Computed values

formula	symmetry	case	method	remark	result
V2Se2Te	-	two-dimensional structure	DFT-PBE	-	electronic DOS g(EF) 0.735 states/eV per atom; spin polarization P close to the Fermi level 38.36 %; largest atomic spin magnetic moment 1.844 μ_B
La3Ru4Fe4B6 (lanthanum ruthenium iron boride)	Fmm2, orthorhombic	-	PET-OMat-S (machine-learned potential)	-	formation energy from the elements -0.34 eV per atom
Ho4Co13B4 (holmium cobalt boride)	Cmmm, orthorhombic	-	DFT-PBE	-	formation energy from the elements -0.15 eV per atom
CoNi3Si8 (cobalt nickel silicide)	R-3m, rhombohedral	-	DFT-PBE	-	unit-cell parameter a 3.825 Å; unit cell dimension c 37.49 Å; D_calc 4.822 g/cm³; average nearest-neighbor distance 2.322 Å; minimum distance from Si to its nearest neighbors 2.286 Å; longest Si–neighbour distance in the first coordination sphere 2.699 Å
KCrO2 (potassium chromium oxide)	C2/m, monoclinic	+1% isotropic strain within the (100) plane	DFT-PBEsol	-	unit-cell parameter a 5.178 Å; b-axis length 3.080 Å; unit cell dimension c 6.215 Å; D_calc 4.321 g/cm³; average nearest-neighbor distance 2.169 Å; minimum distance from O to its nearest neighbors 2.021 Å
ordered Si0.5Sn0.5	Cm, monoclinic	-1% isotropic strain within the (100) plane	DFT-PBEsol	-	longest Si–neighbour distance in the first coordination sphere 2.673 Å; perpendicular strain ε⊥ along the (100) normal 0.519 %
B2 CoFe	Pm-3m	-3.6% biaxial strain in the (001) plane	DFT-PBEsol	without LO-TO splitting	top zone-centre optical mode 261 cm-1
LiAgB2Si2	P-3m1, trigonal	-	DFT-PBE	-	lowest zone-centre optic mode frequency (negative when imaginary) -62.73 cm-1